DFT results

When the magnesium–magnesium complex (Mg_B–Mg_B) in zincblende BN (charge 0, spin 1, about C2v symmetry, nucleus: N with 3 B at 1.51 to 1.53 Å and 1 Mg at 1.84 Å, 2.75 Å from the atom with the most spin, mean of 2 alike) is calculated with PBEsol on HSE06 geometries (remark: probably depends on the cell's size; a mean over unlike nuclei or directions), the isotropic hyperfine parameter A_iso of ¹⁴N is 1.86 MHz, the nitrogen-14 anisotropic hyperfine parameter (A∥ − a)/2 is 3.69 MHz, the ¹⁴N nuclear quadrupole coupling constant is -2.09 MHz and the net unpaired spin inside the atomic Voronoi polyhedron is 0.134 electrons.

We ran PBEsol on HSE06 geometries on the lithium–iron complex (Li_Ga–Fe_Ga) in wurtzite GaN (P63mc) (charge -1, spin 3, about Cs symmetry, nucleus: N with 1 Fe at 1.88 Å, 2 Ga at 1.90 Å and 1 Li at 2.00 Å, 1.88 Å from the atom with the most spin) (remark: a state with opposed spins is lower; not HSE06's ground state; not a gapped ground state in this method) and found that its isotropic hyperfine parameter A_iso of ¹⁴N is 3.89 MHz, its nitrogen-14 anisotropic hyperfine parameter (A∥ − a)/2 is -0.80 MHz, its ¹⁴N nuclear quadrupole coupling constant is -1.32 MHz and its net unpaired spin inside the atomic Voronoi polyhedron is 0.319 electrons.

When Co on Al's site in wurtzite AlN (P63mc) (charge +1, spin 5/2, about C3v symmetry, nucleus: N with 1 Co at 1.90 Å and 3 Al at 1.92 Å, 1.9 Å from the atom with the most spin, mean of 4 alike) is calculated with r²SCAN on HSE06 geometries (remark: in a test radical the isotropic part was over 25% off the all-electron value), the isotropic hyperfine parameter A_iso of ¹⁴N is 7.54 MHz and the nitrogen-14 anisotropic hyperfine parameter (A∥ − a)/2 is 1.61 MHz.